| crystal | space group | method | result |
|---|---|---|---|
| (2 0 1) alpha-SrTa<sub>2</sub>O<sub>6</sub> surface | - | DFT-r2SCAN | ionization energy 6.00 eV |
| (1 0 5) Th<sub>5</sub>As<sub>4</sub>Se surface | No. 71 | RPBE | adsorption energy of whole NH3 in RPBE -0.68 eV |
| CdSiN2 | Pna21 | r2SCAN+rVV10 | bulk modulus 194 GPa |
| Sc<sub>5</sub>As<sub>3</sub> | No. 62 | r2SCAN+rVV10 | volume 19.6 Å³/atom |